Computed values

Formula; Space group; System; Functional; Remark; Result; expt.
Ag₂Nb₃; I4/mmm, no. 139; -; optB88-vdW; -; volume per atom 18.0 Å^3/atom; -
Ca2AuGa3; Cm; -2.4% uniaxial strain along [001]; HSE06; -; volume per atom 21.2 Å^3/atom; -
MgAl2Se4; Cccm; -; HSE06; -; volume per atom 23.4 Å^3/atom; -
wurtzite ZnS; -; shear strain of +3% between the [0001] and [112̄0] directions; PET-OMat-S (machine-learned potential); -; "strain energy 1.705 meV per atom; τ 0.900 GPa"; -
Al₅As₃Se₃; Pmm2, no. 25; -; SevenNet-l3i5 (machine-learned potential); -; "polycrystalline shear modulus in the Voigt-Reuss-Hill approximation 21.82 GPa; polycrystalline Young's modulus (Hill) 56.02 GPa; Poisson's ratio (Hill) 0.283; polycrystalline longitudinal sound velocity 4.457 km s⁻¹; shear sound speed (polycrystalline) 2.450 km s⁻¹; Debye temperature (elastic) 278.9 K"; -
ZnCaO₂; Cmcm, no. 63; -; HSE06; -; calculated minimum direct band gap 3.885 eV; -
In₂Hf₂N; R3̄m, no. 166; at 8 gigapascals; PBEsol; -; volume per atom 17.2 Å^3/atom; -
Sn₃ZrS₆Se₂; R3̄m, no. 166; -; BLYP; doubtful: it includes the strain energy of another functional's geometry; E_form -0.57 eV/atom; -
Al₂SrSi₂O₈; P3̄, no. 147; -; DD-r2SCANH; -; calculated minimum direct band gap 9.130 eV; -
CuAgBa₂; R3m, no. 160; (112̄0) in-plane biaxial strain of -1%; HSE06; -; calculated E_gap 0.00 eV; -
CoTa; Cmcm, no. 63; -; r2SCAN+rVV10; -; "density of electronic states g(E) within roughly 0.2 eV on either side of the Fermi level 0.415 states/eV per atom; avg. Fermi velocity vF 3.038 10⁵ m/s"; -
InSr₂O₄; I4/mmm, no. 139; -; HSE06; -; min. optical phonon freq. at Γ (imag. as negative) 48.03 cm-1; -
HfVCN; I4₁md, no. 109; -; rSCAN; doubtful: it includes the strain energy of another functional's geometry; E_form -1.17 eV/atom; -
Ni₂Mo₅V; P4̄m2, no. 115; -; PET-OMat-S (machine-learned potential); -; volume per atom 14.2 Å^3/atom; -
YLuCo2C2; Fmmm; -; HSE06; doubtful; volume per atom 15.3 Å^3/atom; -
zinc-blende AlN; -; (001) in-plane biaxial strain of -1.5%; WC; -; calculated E_gap 3.12 eV; unstrained AlN (zincblende, F-43m): band gap = 5.34 eV